Within LDA, wurtzite GaN with Be on 12.5% of the cation sites and compensating vacancies on 4.17% of the N sites (stress-free, one quasi-random Ga42Be6N46 cell, single domain) (remark: not checked against measurements) is found to have a C11 of 334 GPa, a C12 of 129 GPa, a C13 of 95 GPa, a C33 of 374 GPa and a C44 of 86 GPa.

Within r²SCAN, the Cu adatom on Al/Cu-terminated D513 Cu2Al3(10-10) (ideal surface with the energetically preferred termination) (remark: not checked against measurements; its lowest form is Cu on Al's site plus Al adatom; a lower form of the defect may exist; this ideal face wouldn't be stable in equilibrium) is found to have an effective energy of formation at 300 °C with respect to the bulk stoichiometric crystal of 0.40 eV.

Within HSE, O_i in a-Ga-Zn-O (Ga:Zn = 1:2) (peroxo site, q = 0 geometry: d(O–Ga) = 1.95 Å, d(O–Zn) = 2.07 and 2.25 Å, d(O′–Zn) = 2.07 and 2.09 Å) (remark: a learned potential made the glass; not checked against measurements, and a related check on crystals missed; one site in one model) is found to have a transition level (-2/0) above Ev of 1.25 eV.

The band of the symmetric Ti-O stretch of O bonded to three Ti (the highest in wavenumber of 3 such; one mode per cell) on TiN(111), with a full layer of O in the places of the next N (0.9 nm² cell) was studied in rev-vdW-DF2 (remark: such values missed their lab check in r2SCAN+rVV10; an idealized termination), where its harmonic frequency ω equals 597 1/cm.

Within LDA, tetragonal (P42/nmc) ZrO2 with La on 6.25% of the cation sites, Al on 6.25% of the cation sites and compensating vacancies on 3.12% of the O sites (stress-free, one quasi-random Zr28La2Al2O62 cell) (remark: the same calculation in r2SCAN+rVV10 missed its lab check; the tetragonal cell is distorted, and is tetragonal only on average) is found to have a one third of the trace of the static dielectric tensor at fixed strain of 27.7, a smallest principal value of εr^S (static) of 23.9, an intermediate principal component of the static permittivity tensor (clamped) of 29.0 and a largest principal static εr at constant strain of 30.3.

A Be_Hf center in m-HfO2 (q = -2, Be relaxed off-site to a vacancy–interstitial-like geometry, no electron–phonon scattering, defect density 1e20 cm⁻³, isotropic average) was studied in r²SCAN + T-matrix and Boltzmann transport (remark: this method missed its lab check on dopants that give free carriers; the host's anharmonic force constants fit less well than usual), where its lattice thermal conductivity at 300 K with defect scattering from the mass difference only equals 12.2 W m-1 K-1.

An O atom (bonded to 2 Si at 1.63 to 1.66 Å with an angle of 130°; 3.4 Å from the defect's centre; 0.8 Å into the amorphous SiO2 from the interface) at a Si dangling bond (backed by three Si) (charge 0; spin moment 1 μB; 0.9 Å into the Si from the interface) in a stack of model 3 of the SiO2/Si(001) interface was studied in PBEsol ΔSCF on HSE06 geometries (remark: atoms' shifts narrowly missed their lab check; one small model of the interface), where its O 1s binding energy shift due to initial-state effects, relative to the line averaged over the interior of the amorphous SiO2 before the defect is introduced equals -0.06 eV and its O 1s final-state shift, referenced to the mean peak position in the interior of the pristine amorphous SiO2 equals -1.05 eV.

Within scalar-relativistic CCSD(T), the Mo + Pt system (two neutral atoms in free space) (lowest potential curve found, separated-atom asymptote set to zero) (remark: not checked against measurements; lacks spin-orbit coupling, which matters here) is found to have an interatomic potential at 1.1 Å of 149.0 eV, an interatomic potential at 1.2 Å of 91.13 eV, an interatomic potential at 1.3 Å of 55.33 eV, an interatomic potential at 1.4 Å of 32.81 eV, an interatomic potential at 1.5 Å of 18.74 eV and an interatomic potential at 1.6 Å of 10.01 eV.

Within r²SCAN on r²SCAN+rVV10 geometries, a substrate-free ZrO2 film 6 cation layers thick, cut parallel to the (101) plane of the tetragonal P42/nmc crystal (indexed on a 3.6 × 3.6 × 5.2 Å cell, bare, doped with 1 Al for Zr and 1 interstitial H per 45 Å² cell, dopants in the outermost cation layer) (remark: the same calculation in r2SCAN+rVV10 missed its lab check; the doped film is only metastable with the dopants in the middle) is found to have an E(Al in the given layer) − E(Al at the film center) of -1.592 eV per Al.

Within r²SCAN on RPBE geometries, Mo on Co's site at the prismatic ⟨a⟩ edge dislocation in Co (space group P63/mmc) (Burgers vector 1/3⟨11-20⟩, line along [0001], glide plane (1-100), one defect per 8.2 Å of line) (remark: this method missed its lab check in other metals; relaxed with another moment than this method's; this method wrongly puts fcc cobalt below hcp) is found to have an Eb to the dislocation, positive if attractive of 0.77 eV.

O on P's site in zinc-blende BP (space group F-43m) was studied in r²SCAN with HSE06 band edges (remark: such peaks were too low in GaN; this method missed its lab check on levels), where its vertical emission energy for radiative electron capture by the +1 state equals 1.09 eV.

Within rev-vdW-DF2, CF3C(O)CC(O)O(ads) → CF3C(O)CCO(ads) + O(ads) on the Cu(111) surface is found to have a TS C···O distance (bond cleavage) of 2.00 Å, a ν‡ (magnitude of the imaginary frequency, fixed slab) of 275 1/cm, a Q_ads^TS (Bader, net) of -1.48 e and a ZPE correction to the forward barrier of -0.03 eV.

AlCl3 adsorbed on α-cristobalite SiO2(101) with 2.4 OSiMe3 and 2.4 OH per nm² (coverage 0.61 per nm², intact) was studied in ωB97M-V//r²SCAN+rVV10 (remark: not checked against measurements; distant slab atoms move, so it may depend on the cell's size; one of several forms of this termination), where its E(adsorbate/surface) − E(surface) − ½E(Al2Cl6) equals -0.99 eV.

the reaction H2* → 2 H* on Ru(0001) precovered with 1.3 cymene per nm² (1.59 nm² cell, cymene: p-cymene) was studied in harmonic transition-state theory on RPBE//rev-vdW-DF2, where its base-10 logarithm of the per-site reverse rate constant in s⁻¹ at 300 °C and unit coverages equals 7.1 and its log10 of the reactive sticking probability at 300 °C, assuming no blocking by the layer equals -0.3.

the gas-phase reaction B(OEt)3 + H2O → B(OH)(OEt)2 + EtOH was studied in CCSD(T)//PBE0-D3(BJ) (remark: not checked against measurements; the barrier from the reactants' complex may be much higher), where its ΔH^‡ at 298 K for one step, referenced to isolated reactants equals 95.7 kJ/mol.

interstitial hydrogen near the interfaces of Si3N4 with the two polar faces of GaN (defect bound to 1 N at q = +1 and to 1 Si at q = -1, located in amorphous Si3N4 0.9 Å from interface 2 with N-polar (000-1) GaN) was studied in HSE (remark: one site in one model; this method missed its lab check), where its isotropic 14N hyperfine splitting constant of the atom bearing the most spin density, in the 0 charge state equals 36.7 MHz.

Within r²SCAN+rVV10, wurtzite-structure AlN containing 8.33 at.% calcium and 4.17 at.% tantalum relative to total cations (fully relaxed, single Al42Ca4Ta2N48 SQS) (remark: this method missed its lab check) is found to have a thickness-extensional coupling factor squared, k_t² of 9.4 %.

Within r²SCAN with HSE06 band edges, an As_O center in MgAl2O4 spinel (remark: this method missed its lab check on levels) is found to have a no-phonon line energy for hole trapping by the defect in charge state -1 of 4.38 eV, a lattice reorganization energy λ (h⁺ capture, initial q = -1) of 1.21 eV, an avg. phonon energy (h⁺ capture at q = -1) of 76 meV, a S (Huang–Rhys, lower bound) for h⁺ capture at q = -1 of 16.0, a ΔEb (classical, nonradiative hole capture, q = -1) of 2.08 eV and a luminescence band width at 300 K for capture of a hole by the defect with charge -1 of 0.75 eV.

Within B3LYP-D4/C-PCM, the aqueous cleavage of the Zn-O bond of Zn(OH)(H2O)2-OZn(OH)(H2O)2 (a cluster model of an oxide of In, Ga, Zn or Sn, such as IGZO or ITO) by HF with H3O⁺ (with 3 extra waters treated explicitly, 1 mol L⁻¹ preassembled etchant, metal first coordinates the incoming group) (remark: this method missed its lab check; the metal has fewer neighbors than in many solids, so may react far more easily than its film; the metal may hold too few waters; ωB97M-V's barriers on metals are below measured ones; forms with a further bridge, which can be much lower, were left out) is found to have a Gibbs free energy increase at 25 °C between the two points that define the ωB97M-V barrier of 31.0 kJ/mol.

Within r²SCAN+rVV10, the band of the O-H stretch of OH bonded to Ge (2 modes per cell) at the reacting site after the step O-H* + MoO2Cl2 → O-MoO2Cl* + HCl on (OH + H)/Ge(100)-(2×1) with one pair on every dimer and all pairs oriented alike along the row (supercell cross-section 1.3 nm²) (remark: the product may have lower forms) is found to have an intensity-weighted average harmonic wavenumber of 3767 1/cm, a 0→1 transition wavenumber (Morse oscillator estimate) of 3578 1/cm and a harmonic wavenumber with deuterium substituted for hydrogen of 2742 1/cm.

B2 LuMg (cell and coordinates from the r²SCAN meta-GGA) was studied in HSE06 + Boltzmann transport with a constant mean free path (remark: the same calculation in r2SCAN missed its lab check; the mean Hall coefficient's sign depends on the scattering that is assumed), where its weak-field ordinary Hall coefficient at 295 K equals -0.117 ×10⁻¹⁰ m³/C.

A Sn_Si center in β-SiC was studied in DD-RSH-CAM, where its only stable charge state equals 0.00 e.

The reaction Al-O + CH3OH → Al-OCH3 + H-O of one molecule with one Al-O bond in Al2O3 glass (at the bond with the lowest-energy activated complex found) was studied in r²SCAN+rVV10 (remark: barely checked against measurements; a learned potential made the glass; probably about 0.2 eV too low, to judge by coupled cluster on molecules; the search is unsure in glasses with a metal; the molecule may have easier ways to react; the attacked bond doesn't fully break; a higher saddle may lie on the way), where its transition-state energy above the molecule's lowest state beside the bond equals 0.05 eV.

the intermediate in the aqueous cleavage of the Si-N bond of Si(OH)3-NHCH3 (a cluster model of SiCN) by HF with H3O⁺ (3 further explicit waters, etchant at 1 mol/L, its parts already together, associative path; at this point: adduct) was studied in B3LYP-D4/C-PCM, where its distance between the central Si and the leaving N equals 1.956 Å, its new Si–F bond length equals 1.705 Å and its ∠(new ligand–central atom–leaving group) equals 179 °.